Calculated properties

EAM (force field) run on Ta3Co3Cu4 (P3m1) finished: Voigt–Reuss–Hill shear modulus = 27.96 GPa, aggregate Young's modulus Y (VRH) = 78.78 GPa, elastic tensor component C11 = 188.8 GPa, elastic tensor component C12 = 168.9 GPa, elastic tensor component C13 = 86.34 GPa, elastic tensor component C33 = 235.1 GPa
AM05 run on Li8Zn (I4/mmm) (remark: without LO-TO splitting) finished: top zone-centre optical mode = 369 cm^-1
SevenNet-l3i5 (machine-learned potential) run on WTiPt2 (Cmmm) finished: Voigt–Reuss–Hill shear modulus = 80.30 GPa, aggregate Young's modulus Y (VRH) = 218.4 GPa, isotropic Poisson ratio (VRH) = 0.360, polycrystalline longitudinal elastic wave velocity vl = 4.686 km/s, polycrystalline transverse sound velocity = 2.191 km/s, elastic Debye temperature θD = 294.9 K
MACE-MPA-0 (machine-learned potential) run on Mg3GeO (Pm-3m) finished: incompressibility = 79 GPa
r2SCAN meta-GGA run on Fe9Ge (C2/m), [001] axis strained uniaxially by +2.4% finished: magnetic moment per atom = 2.2 μB per atom
LAK run on Ni3Pt5Si4 (I-42m), I-42m configuration, 42% heteroatomic pairs (remark: doubtful: it includes the strain energy of another functional's geometry) finished: E_form = -0.6 eV per atom
DFT-LDA run on SrPdFeAl5 (Imm2) finished: theoretical bandgap = 0.0 eV
HSE06 hybrid DFT run on ordered In0.75Al0.25Sb (Pmm2) finished: atomic volume = 33 Å³ per atom
WC run on Ag2Li2TiS4 (I-42m), [001] axis strained uniaxially by +2% finished: theoretical bandgap = 1.8 eV
DFT-LDA run on LaMgGa4 (P6/mmm) (remark: doubtful) finished: D(E) averaged from about 0.2 eV below to about 0.2 eV above EF = 0.399 states/eV per atom
DFT (PBEsol) run on CaCoNi2Ga4 (R-3m), (10-10) in-plane biaxial strain of -0.75% finished: atomic volume = 15 Å³ per atom
r2SCAN meta-GGA run on Cr3Rh7 (C2/m) (remark: not the ground state) finished: theoretical bandgap = 0.0 eV